Computed values

Compound  Space group  Functional  Free-carrier plasma frequency [eV]  Square root of the mean-square Fermi velocity [×10⁵ m/s]  ρ0λ product [×10⁻¹⁶ Ω m²]  Smallest intraband plasma frequency [eV]  Maximum plasma energy ħω_p [eV]  Resistivity scaling figure of merit ρλ for the best axis [×10⁻¹⁶ Ω m²]
La2AgGa3Al4  P-4m2  DFT-r2SCAN  2.69  4.94  38.7  1.79  3.04  31.3
BiRh4Mg3  #166  DFT-r2SCAN  4.01  6.21  22.1  3.93  4.17  21.2
Sn4RuCa  #140  DFT-r2SCAN  1.98  3.34  50.4  1.62  2.53  35.3
Pt3PdNi4  #99  DFT-r2SCAN  6.03  4.50  7.73  4.85  6.55  6.44
AuPdF4  #15  DFT-r2SCAN  1.18  1.68  74.1  0.13  1.80  34.5
Ni2HfP2  #164  DFT-r2SCAN  4.16  4.35  14.1  3.95  4.54  12.3
Ti8MgS16  #164  r2SCAN+rVV10  2.14  2.74  30.8  0.63  2.58  21.2
Sn3In2ZnAu4  #156  DFT-r2SCAN  6.07  10.1  13.8  3.80  6.93  10.6